Compound, Symmetry, System, Method, E_strained − E_unstrained [meV/atom], Uniaxial normal stress (compression negative) [GPa]
lanthanum indium oxide (LaInO₃), "P6₃/mmc, no. 194", "under uniaxial strain of -3% in the [112̄0] direction, other dimensions fixed", DFT (LDA), 10.40, -7.155